DFT results

oxygen at the [1-10] tilt Σ11 (113) symmetric coincidence-site-lattice grain boundary in FCC Ir, solute concentration at the boundary of 1 atom/0.86 nm²
functional: RPBE
remark: the same calculation in r2SCAN missed its lab check
E_seg,min (from a bulk Ir substitutional site, negative if bound): -0.64 eV